Simulation summary

| Crystal | Case | Functional | Remark | Outward kinetic energy left to the O once it has escaped (estimated after a recoil of 11.38 eV) [eV] | Outward kinetic energy left to the O once it has escaped (estimated after a recoil of 14.16 eV) [eV] |
|---|---|---|---|---|---|
| fluorinated monoclinic HfO2(-111) with 18.3 × 10¹⁴ F atoms/cm² | recoil ejection of O from the surface, O recoil perpendicular to and away from the surface, site 1.84 Å below the outermost atom, 3 O–Hf surface bonds, cell area 1.31 nm², 0 K | r2SCAN molecular dynamics | not checked against measurements | 0.37 | 3.47 |